We ran DFT (r2SCAN) on Hg$_{5}$Se$_{4}$Te in R3m (-1.5% isotropic strain within the (0001) plane) and found that its V/N is 30 Å³/atom.
We ran DFT (r2SCAN) on scheelite-type BaWO4 in I41/a (-2.4% uniaxial strain along [001]) and found that its V/N is 17 Å³/atom.
We ran SevenNet-l3i5 (machine-learned potential) on LiGaCl4 in I-4 (at 1 GPa) and found that its V/N is 26 Å³/atom.
When WMoSi$_{3}$C$_{5}$ in R3m (-1.5% isotropic strain within the (0001) plane) is calculated with MACE-MPA-0 (machine-learned potential), the V/N is 11 Å³/atom.